DFT results

Within RPBE on rescaled r2SCAN geometries, the B-H interstitial pair in Mo in No. 229 (108-atom host supercell) (remark: not checked against measurements; only an order of magnitude, with no vibrational entropy) is found to have a log10 of the equilibrium pairing constant (the pairs' concentration over the product of the lone atoms', all per host atom, in dilute solution at 100 °C) of 1.8 and a log10 of the equilibrium pairing constant (the pairs' concentration over the product of the lone atoms', all per host atom, in dilute solution at 400 °C) of 1.3.